Simulation summary

Zr3C2 (space group R3m, no. 160) was studied in PET-OMat-S (machine-learned potential), where its formation energy equals -0.76 eV per atom.
The (110) surface of L10 MnGa (space group P4/mmm) (15.3 Å film) was studied in r²SCAN, where its electron work function equals 4.56 eV.
A sheet of HfZrS4 (space group C2/m, no. 12) (1 layer) was studied in PBE+D3(BJ), where its ionization potential (IP) equals 6.36 eV.
Within r²SCAN, substitutional Li on the Cu site in CuSnO2 (space group P4/nmm, no. 129) (25% Li) is found to have a D(E) averaged from about 0.4 eV below to about 0.4 eV above EF of 0.242 states/eV per atom.
Within r²SCAN, RuAl2(1 1 0) surface (space group I4/mmm, no. 139) (8.9 Å film) is found to have a surface formation energy of 1.94 J/m^2.
A neutral Co antisite on the Si site (next to 7 Co, 5 Ge and 1 Si) in Co2GeSi (space group P2_1, no. 4) (32-atom cell, from the pure elements) was studied in SevenNet-l3i5 (machine-learned potential), where its formation enthalpy equals 1.26 eV.
Within PBEsol, BaSr2Cl6 (space group P-6, no. 174) is found to have a static k value of 11.7.
Within TPSS, rutile titanium(IV) oxide(0 0 1) surface (space group P4_2/mnm, no. 136) (7.4 Å film) is found to have a calculated Eg^dir of 1.697 eV. Measurements on bulk TiO2 (rutile, P42/mnm) find a smallest direct gap of 3.2 eV.
Within HSEsol, a neutral Tl monovacancy (site 2 of 2) in Cs2Tl2Cl3F3 (space group R3m, no. 160) (30-atom cell) (remark: doubtful) is found to have a cell spin magnetic moment of 1 μ_B.
A sheet of Al3BN4 was studied in PBEsol, where its calculated bandgap energy equals 3.01 eV.
Within PBE, the (110) surface of PtNi5 (space group Pmmm) (6.3 Å film) is found to have a surface formation energy of 1.76 J/m^2.
Within PBE, the (101) surface of CuO (space group P42/mmc) (5.0 Å film) is found to have an electron work function of 5.78 eV. As measured, CuO (C2/c) has a work function of 5.34 eV (photoemission).
MgCd3S2Se2(0 1 0) surface (space group Cm, no. 8) (6.3 Å film) was studied in PET-MAD-S 1.6 (machine-learned potential), where its surface formation energy equals 0.49 J/m^2.
Within PBEsol, substitutional Sn on the Al site in Mo2CuNiAl8 (space group P4/mmm, no. 123) (1 in 16) is found to have a D(E) averaged from about 0.4 eV below to about 0.4 eV above EF of 0.201 states/eV per atom.
A sheet of Hf3S3Te2Se was studied in HSE06 (remark: doubtful: it includes the strain energy of another functional's geometry), where its mixing energy relative to isostructural HfSTe and HfSSe sheets equals -7.328 meV/atom.
NiRu(1 1 0) surface (space group P4/mmm, no. 123) (10.9 Å film) was studied in vdW-DF-cx, where its electron work function equals 5.07 eV.
NbWMo2 (space group Cmm2) was studied in PBE, where its transverse acoustic velocity vT in polycrystalline form equals 3.037 km s⁻¹ and its ΘD (elastic) equals 398.1 K.
A neutral H interstitial in K3TaNb2O9 (space group Amm2, no. 38) (30-atom cell, from the pure elements) was studied in r²SCAN, where its formation enthalpy equals 0.78 eV.
A neutral Cu interstitial in Ga2PAs (space group Cm) (under -0.75% of biaxial strain in the (11-20) plane ({110} on the underlying cubic axes), 36-atom cell, from the pure elements) was studied in MACE-MPA-0 (machine-learned potential), where its formation enthalpy equals 1.59 eV.
A neutral Al monovacancy (site 4 of 4) in Al4HfZrC5 (space group R3m, no. 160) (33-atom cell) was studied in PBE, where its mean outward relaxation of the nearest neighbours around the defect equals 0.140 angstrom and its maximum atomic displacement in the host lattice equals 0.145 angstrom.
Within PBEsol, Y2AsPO8 (space group I-4m2) is found to have an aggregate compressional wave velocity VP of 6.962 km s⁻¹, a transverse acoustic velocity vT in polycrystalline form of 3.618 km s⁻¹ and a ΘD (elastic) of 519.4 K.
Within PBE, a neutral Nb monovacancy in Li2NbSbO6 (space group R3, no. 146) (40-atom cell) is found to have a mean outward relaxation of the nearest neighbours around the defect of 0.157 angstrom and a maximum atomic displacement in the host lattice of 0.428 angstrom.
MgZn3O4(11-20) surface (space group P3m1, no. 156) (8.2 Å film) was studied in r2SCAN+rVV10, where its ionization potential (IP) equals 5.94 eV.
Mg2ZnO3(11-20) surface (space group P-3m1, no. 164) (6.0 Å film) was studied in PBE+D3, where its ionization potential (IP) equals 4.71 eV.
ZrTi3Ge4Si4 (space group C222) was studied in PET-OMat-S (machine-learned potential), where its formation energy equals -0.47 eV per atom.
The (100) surface of FeB-type HfSi (space group Pnma) (3.4 Å film) was studied in SevenNet-l3i5 (machine-learned potential), where its surface formation energy equals 2.10 J/m^2.
In2Ga2AlAs5 (space group Cm, no. 8) was studied in r²SCAN, where its electron band mass equals 0.05 m0.
Within LDA, Nb2Mo4IrPt (space group Pm) is found to have a D(E) averaged from about 0.4 eV below to about 0.4 eV above EF of 1.033 states/eV per atom.
Within WC, La4Sn3 (space group I-43d) is found to have a D(E) averaged from about 0.4 eV below to about 0.4 eV above EF of 0.701 states/eV per atom.
4H-carborundum(10-10) surface (8.0 Å film, hydrogen-capped) was studied in PBE+D3 (remark: doubtful: it includes the strain energy of another functional's geometry), where its surface energy γ relative to the bulk crystal and gas-phase H2 equals 0.050 J/m^2.
Within r²SCAN, substitutional Ga on the Al site in beta-nickel monoaluminide (12.5% Ga) is found to have a lattice constant a of 2.865 angstrom, a mean dopant–neighbour distance over the 8 closest atoms of 2.485 angstrom and a volume change per atom of 0.230 %.
Within WC, the (111) surface of fluorite CdF2 (space group Fm-3m) (15.6 Å film) is found to have an electron affinity of 5.15 eV. In experiments on CdF2 (fluorite, Fm-3m), the electron affinity is 4 eV (single crystal, photoemission yield).